Within SevenNet-l3i5 (machine-learned potential), MnPt₂Ni₉ [P3̄m1, trigonal] is found to have a ΔE_f of -0.06 eV/atom.
Within DFT (PBE), Co₃NiGe₄ [R3, rhombohedral] is found to have a ΔE_f of -0.20 eV/atom.